Calculated properties

We ran GGA-PBEsol on the (100) ScMo₅ surface (space group C2/m) (4.8 Å thick) and found that its work function Φ is 4.2 eV.
We ran HSE on the (001) Ga₂Al surface (space group P4/mmm) (6.1 Å thick) (remark: doubtful: the k-mesh, or the interpolation on it, may be too coarse) and found that its work function Φ is 4.5 eV.
We ran GGA-PBEsol on the (110) La₅AgZn₄ surface (space group P4/mmm) (5.3 Å thick) (remark: doubtful: the cells may differ in a second way, such as a distortion that only some of them made, so their differences needn't come from the stated change) and found that its work function Φ is 2.8 eV.
When the (100) ScHf₂Si₂ surface (space group P4/mbm) (14.0 Å thick) is calculated with r2SCAN+SOC, the work function Φ is 3.7 eV.
When a (100) film of TiPt8 (about 8 Å thick, with Pd for the outermost Pt) is calculated with GGA-PBEsol, the work function Φ is 4.8 eV.
When the (10-10) surface of Pd5Ni (space group R32) (4.0 Å film) is calculated with GAM, the work function Φ is 4.4 eV.
We ran HSE on the (101) surface of YbPb (space group P4/mmm) (13.8 Å film) and found that its work function Φ is 3.5 eV.
We ran LDA on the (0001) Co₂GaGe₂ surface (space group P-3m1) (4.7 Å thick) (remark: doubtful) and found that its work function Φ is 4.8 eV.